According to LC-ωPBE-D3(BJ)/SMD//B3LYP-D4 with no outer waters and a literature proton hydration energy, the aqueous half-reaction [Mn(NH3)3(H2O)3]³⁺ + e⁻ ⇌ [Mn(NH3)3(H2O)3]²⁺ (remark: the same calculation in ωB97M-V/SMD missed its lab check; the method's mean absolute error on like measurements is 0.44 V) has a standard reduction potential E° versus the standard hydrogen electrode of 1.33 V.

At the r2SCAN-D4/SMD//B3LYP-D4 with no outer waters and a literature proton hydration energy level, the aqueous half-reaction [CeF(H2O)7]³⁺ + e⁻ ⇌ [CeF(H2O)7]²⁺ (remark: the same calculation in ωB97M-V/SMD missed its lab check; the method's mean absolute error on like measurements is 0.26 V; Ce's f orbital was held fixed, which can move it by several kJ/mol) shows a standard reduction potential E° versus the standard hydrogen electrode of 1.29 V.

At the PBE0-D3(BJ)/SMD//B3LYP-D4 with no outer waters and a literature proton hydration energy level, the aqueous half-reaction [Fe(C3H4N2)(H2O)5]³⁺ + e⁻ ⇌ [Fe(C3H4N2)(H2O)5]²⁺ (ligand, in any protonation state: imidazole) (remark: the same calculation in ωB97M-V/SMD missed its lab check; the method's mean absolute error on like measurements is 0.38 V) shows a standard reduction potential E° versus the standard hydrogen electrode of 1.49 V.

According to ωB97M-V/SMD//B3LYP-D4 with 12 explicit outer waters plus a DLPNO-CCSD(T) correction found without them, the coupled transfer of 2 e⁻ and 2 H⁺ to the [Au(OH)$_4$]⁻ anion in water to form [Au(OH)$_2$]⁻ plus 2 H$_2$O (remark: the method's mean absolute error on like measurements is 0.09 V) has a standard reduction potential E° versus the standard hydrogen electrode of 1.11 V.

According to ωB97M-V/SMD//B3LYP-D4 with 12 explicit outer waters, the aqueous half-reaction [MnF(H2O)5]²⁺ + e⁻ ⇌ [MnF(H2O)5]⁺ (remark: the method's mean absolute error on like measurements is 0.19 V) has a standard reduction potential E° versus the standard hydrogen electrode of 1.35 V.

At the ωB97M-V/C-PCM//B3LYP-D4 with no outer waters and a literature proton hydration energy level, the aqueous half-reaction [Ir(NH3)6]⁴⁺ + e⁻ ⇌ [Ir(NH3)6]³⁺ (remark: the same calculation in ωB97M-V/SMD missed its lab check) shows a standard reduction potential E° versus the standard hydrogen electrode of 3.41 V.

According to r2SCAN-D4/SMD//B3LYP-D4 with 12 explicit outer waters, the coupled transfer of 2 e⁻ and 2 H⁺ to the [SnCl$_2$(OH)$_3$(H$_2$O)]⁻ anion in water to form [SnCl$_2$(OH)]⁻ plus 3 H$_2$O (remark: the method's mean absolute error on like measurements is 0.30 V) has a standard reduction potential E° versus the standard hydrogen electrode of 0.10 V.

According to ωB97M-V/SMD//B3LYP-D4 with 12 explicit outer waters, the aqueous half-reaction [RuF6]²⁻ + e⁻ ⇌ [RuF6]³⁻ (remark: the method's mean absolute error on like measurements is 0.19 V) has a standard reduction potential E° versus the standard hydrogen electrode of 0.67 V.